Computed values

Q: What does DFT-r2SCAN give for Co substituting for Al at the coincidence interface of RuAl(110) with Ta-terminated WC-type TaN(0001) (one impurity atom per 1.51 nm², near-coincidence match of 6:10 surface cells, in-plane rotation 24.7°, misfit accommodated by straining TaN 1.6% and -0.5%) (remark: not checked against measurements; an idealized interface, with no sites tried inside the TaN; its electronic state is unsure; the host has moments that may be an artifact; the conductor would break within itself first)?
A: The fracture-surface segregation energy of a substitutional solute relative to bulk RuAl, solute on the RuAl side (negative if bound) is -0.06 eV.